First-principles data

InO(NO<sub>3</sub>) (P2<sub>1</sub>/c) | rev-vdW-DF2 | theoretical band gap 2.2 eV